First-principles data

Q: What does DFT (r2SCAN) give for LaYInSn [Amm2, No. 38]?
A: The total spin moment M_spin with spin–orbit coupling (SOC) is 0.58 μB per formula unit.

Task: estimate the DFT (r2SCAN) result for Sr2NiIr3Ge4 [P-4m2, No. 115].
Answer: total spin moment M_spin with spin–orbit coupling (SOC) 0.10 μB per formula unit